DFT results

Boltzmann equation in PET-MAD, on a structure that the potential relaxed and DFT didn't predicts that rhombohedral Ti5Ni4CuGaGe4 (space group R3m) (temperature: 300) has a coherence fraction κC/κL at 300 K (MLIP, BTE) of 1.94 %, a fractional four-phonon scattering rate Γ4/Γ_tot of heat-carrying phonons at 300 K from the Boltzmann transport equation (BTE) using an ML interatomic potential of 3.9 %, a phonon mean free path at 50% cumulative lattice thermal conductivity at 300 K (BTE, machine-learning potential) of 43.5 nm, a 300 K lattice thermal conductivity (LTC) along a from the Peierls–Boltzmann equation using a machine-learned potential of 14.36 W m-1 K-1, a κL along b at 300 K (BTE, MLIP) of 14.36 W m-1 K-1 and a κph ∥ c (300 K, BTE, ML potential) of 10.11 W m-1 K-1.
Boltzmann equation in PET-OMat, on a structure that the potential relaxed and DFT didn't gives trigonal Mg2VO3 (space group P-3m1) (temperature: 300) a coherence fraction κC/κL at 300 K (MLIP, BTE) of 1.70 %, a fractional four-phonon scattering rate Γ4/Γ_tot of heat-carrying phonons at 300 K from the Boltzmann transport equation (BTE) using an ML interatomic potential of 11.1 %, a phonon mean free path at 50% cumulative lattice thermal conductivity at 300 K (BTE, machine-learning potential) of 17.9 nm, a 300 K lattice thermal conductivity (LTC) along a from the Peierls–Boltzmann equation using a machine-learned potential of 21.86 W m-1 K-1, a κL along b at 300 K (BTE, MLIP) of 21.86 W m-1 K-1 and a κph ∥ c (300 K, BTE, ML potential) of 17.54 W m-1 K-1.
Boltzmann equation in PET-MAD, on a structure that the potential relaxed and DFT didn't gives triclinic K3NaLi2P18 (space group P1) (temperature: 300) a coherence fraction κC/κL at 300 K (MLIP, BTE) of 49.96 %, a fractional four-phonon scattering rate Γ4/Γ_tot of heat-carrying phonons at 300 K from the Boltzmann transport equation (BTE) using an ML interatomic potential of 17.1 %, a phonon mean free path at 50% cumulative lattice thermal conductivity at 300 K (BTE, machine-learning potential) of 6.9 nm, a 300 K lattice thermal conductivity (LTC) along a from the Peierls–Boltzmann equation using a machine-learned potential of 0.32 W m-1 K-1, a κL along b at 300 K (BTE, MLIP) of 0.31 W m-1 K-1 and a κph ∥ c (300 K, BTE, ML potential) of 0.29 W m-1 K-1.
Boltzmann equation in PET-MAD, on a structure that the potential relaxed and DFT didn't gives CuMg3O4 (space group I4/mmm) (temperature: 300) a coherence fraction κC/κL at 300 K (MLIP, BTE) of 4.00 %, a fractional four-phonon scattering rate Γ4/Γ_tot of heat-carrying phonons at 300 K from the Boltzmann transport equation (BTE) using an ML interatomic potential of 7.0 %, a phonon mean free path at 50% cumulative lattice thermal conductivity at 300 K (BTE, machine-learning potential) of 135.0 nm, a 300 K lattice thermal conductivity (LTC) along a from the Peierls–Boltzmann equation using a machine-learned potential of 20.09 W m-1 K-1, a κL along b at 300 K (BTE, MLIP) of 20.09 W m-1 K-1 and a κph ∥ c (300 K, BTE, ML potential) of 15.83 W m-1 K-1.
Boltzmann equation in PET-MAD, on a structure that the potential relaxed and DFT didn't predicts that tetragonal ZnSe (space group P4_2/mnm) (temperature: 300) has a coherence fraction κC/κL at 300 K (MLIP, BTE) of 1.52 %, a fractional four-phonon scattering rate Γ4/Γ_tot of heat-carrying phonons at 300 K from the Boltzmann transport equation (BTE) using an ML interatomic potential of 16.2 %, a phonon mean free path at 50% cumulative lattice thermal conductivity at 300 K (BTE, machine-learning potential) of 61.6 nm, a 300 K lattice thermal conductivity (LTC) along a from the Peierls–Boltzmann equation using a machine-learned potential of 6.70 W m-1 K-1, a κL along b at 300 K (BTE, MLIP) of 6.70 W m-1 K-1 and a κph ∥ c (300 K, BTE, ML potential) of 9.90 W m-1 K-1. In experiments on ZnSe (F-43m), the thermal conductivity is 18 W/(m K) (polycrystal, CVD) and the thermal conductivity is 18 W/(m K) (300 K, CVD material).
Boltzmann equation in PET-MAD, on a structure that the potential relaxed and DFT didn't gives LiInSn3O8 (space group P63mc) (temperature: 300) a coherence fraction κC/κL at 300 K (MLIP, BTE) of 2.38 %, a fractional four-phonon scattering rate Γ4/Γ_tot of heat-carrying phonons at 300 K from the Boltzmann transport equation (BTE) using an ML interatomic potential of 4.1 %, a phonon mean free path at 50% cumulative lattice thermal conductivity at 300 K (BTE, machine-learning potential) of 111.6 nm, a 300 K lattice thermal conductivity (LTC) along a from the Peierls–Boltzmann equation using a machine-learned potential of 13.63 W m-1 K-1, a κL along b at 300 K (BTE, MLIP) of 13.63 W m-1 K-1 and a κph ∥ c (300 K, BTE, ML potential) of 9.00 W m-1 K-1.
Boltzmann equation in PET-MAD, on a structure that the potential relaxed and DFT didn't gives tetragonal NaAgCdSnSe4 (space group I-4) (temperature: 300) a coherence fraction κC/κL at 300 K (MLIP, BTE) of 24.90 %, a fractional four-phonon scattering rate Γ4/Γ_tot of heat-carrying phonons at 300 K from the Boltzmann transport equation (BTE) using an ML interatomic potential of 33.7 %, a phonon mean free path at 50% cumulative lattice thermal conductivity at 300 K (BTE, machine-learning potential) of 3.7 nm, a 300 K lattice thermal conductivity (LTC) along a from the Peierls–Boltzmann equation using a machine-learned potential of 0.49 W m-1 K-1, a κL along b at 300 K (BTE, MLIP) of 0.49 W m-1 K-1 and a κph ∥ c (300 K, BTE, ML potential) of 0.47 W m-1 K-1.
Boltzmann equation in PET-MAD, on a structure that the potential relaxed and DFT didn't predicts that rhombohedral Ca2Pt3O8 (space group R-3m) (temperature: 300) has a coherence fraction κC/κL at 300 K (MLIP, BTE) of 1.00 %, a fractional four-phonon scattering rate Γ4/Γ_tot of heat-carrying phonons at 300 K from the Boltzmann transport equation (BTE) using an ML interatomic potential of 3.0 %, a phonon mean free path at 50% cumulative lattice thermal conductivity at 300 K (BTE, machine-learning potential) of 100.2 nm, a 300 K lattice thermal conductivity (LTC) along a from the Peierls–Boltzmann equation using a machine-learned potential of 25.94 W m-1 K-1, a κL along b at 300 K (BTE, MLIP) of 25.94 W m-1 K-1 and a κph ∥ c (300 K, BTE, ML potential) of 13.48 W m-1 K-1.